- HfZrCrN3 (Imm2), at 2 GPa: DFT-PBEsol (remark: doubtful) density of states within about 0.2 eV of the Fermi level 0.419 states/eV per atom
- triclinic Rb₄SnO₄ (P-1), +3% strain applied along the [100] axis: DFT-PBE mean electron mass 0.40 electron masses
- matlockite (PbFCl) (P4/nmm), -4.5% strain applied along the [001] axis: PET-OMAD-S (machine-learned potential) energy relative to the unstrained cell 5.096 meV/atom, uniaxial stress, positive in tension -1.735 GPa
- hexagonal Hf₃Ru₃BiAsP (P-6), at 10 GPa: DFT-PBEsol volume 15.9 Å³ per atom
- Lu3In2P5 (C2/m): DFT (LDA) volume 20.2 Å³ per atom
- BiSbTe₃, two-dimensional crystal, biaxially strained in plane by +1.6%: HSE06@PBE ionization potential 5.38 eV
- monoclinic W₂MoSi₆ (C2/m), -1.5% strain applied along the [100] axis: DFT-PBEsol volume 13.2 Å³ per atom
- tetragonal SrCo₂ZrO₆ (P4/mmm): SevenNet-0 (machine-learned potential) shear modulus (Hill average) 61.90 GPa, Young's modulus (Hill average) 163.0 GPa, elastic constant C11 241.3 GPa, elastic constant C12 73.41 GPa, elastic constant C13 113.6 GPa, elastic constant C33 261.4 GPa